First-principles data

Ag2ZrTeO6(11-23) in R-3, No. 148 | r2SCAN | surface formation energy: 1.07 J/m^2
rhombohedral Mn5Al8(02-21) | r2SCAN | surface formation energy: 1.53 J/m^2
Ba2Sc2O5(110) in Ima2, No. 46 | r2SCAN | surface formation energy: 1.03 J/m^2
ZnNiF6(01-12) in R-3, No. 148, no spin | r2SCAN | surface formation energy: 0.42 J/m^2
Hf4PdCu(100) in Cmmm, No. 65 | r2SCAN | surface formation energy: 2.00 J/m^2
Zr2Ni7(111) in C2/m, No. 12, no spin | r2SCAN | surface formation energy: 2.52 J/m^2
Ti11B24As(10-11) in R-3m, No. 166 | r2SCAN | surface formation energy: 2.58 J/m^2
ZrSb(10-10) in P63/mmc, No. 194 | r2SCAN | surface formation energy: 0.95 J/m^2
NaMoN2(100) in Pbca, No. 61 | r2SCAN | surface formation energy: 0.78 J/m^2
SrLuCuS3(010) in Cmcm, No. 63 | r2SCAN | surface formation energy: 0.75 J/m^2
Ba3SrTa2O9(01-12) in P-3m1, No. 164 | r2SCAN | surface formation energy: 0.78 J/m^2
UAl4(101) in Imma, No. 74 | r2SCAN | surface formation energy: 1.39 J/m^2
LuYO2(O2) in Cm, No. 8, (201)-oriented surface | r2SCAN | surface formation energy: 1.13 J/m^2
LuAgGa2(010) in Cmcm, No. 63 | r2SCAN | surface formation energy: 0.91 J/m^2
Zr2WO6(101) in C2/m, No. 12 | r2SCAN+U+rVV10 | surface formation energy: 1.29 J/m^2
Ti2VMo2(0001) in R-3m, No. 166 | PBEsol | surface formation energy: 2.53 J/m^2
ZrW2O8 in C2/c, (11-1) surface | r2SCAN | surface formation energy: 0.74 J/m^2
AlB2-type TiB2(11-22) | PBEsol | surface formation energy: 3.71 J/m^2
LaMgAl4(0001) in P6/mmm, No. 191 | r2SCAN | surface formation energy: 1.04 J/m^2
1T-TaS2 in P-3m1, (0001) surface | r2SCAN+rVV10 | surface formation energy: 0.20 J/m^2
TiCrAs in P-62m, (11-21) surface | r2SCAN | surface formation energy: 1.35 J/m^2
Ir2ZnSi(110) in Fm-3m, No. 225 | r2SCAN | surface formation energy: 1.14 J/m^2
ScCuSn(10-12) in P63mc, No. 186 | r2SCAN | surface formation energy: 1.34 J/m^2
Mn5Al(101) in P2/m, No. 10 | r2SCAN (remark: perhaps lowered by a distortion) | surface formation energy: 1.69 J/m^2